Tm6MnBi2 (P-62m, No. 189)
functional: r2SCAN
density: 10.06 g/cm³
energy above competing phases: -53 meV/atom
states at Fermi level: 0.41 per eV per atom

NaMgN (P4/nmm, No. 129)
functional: r2SCAN+rVV10
density: 2.53 g/cm³
energy above competing phases: 88 meV/atom
cohesive energy: 3.06 eV/atom